Simulation summary

aqueous [Fe(C6H6NO6)(H2O)2], distorted octahedral, sextet, ligand bound by 1 amine N and 3 carboxyl O; ligand, in any protonation state: nitrilotriacetate / ωB97M-V/SMD//B3LYP-D4 with no outer waters / smallest Wiberg bond index for carboxy O atoms bound to Fe: 0.34 / maximum Fe–O(carboxyl) Wiberg bond index (WBI): 0.35 / Fe-N(amine) bond order (Wiberg): 0.24 / lowest Wiberg index between iron and an aqua ligand: 0.19 / max. WBI(Fe–OH2): 0.21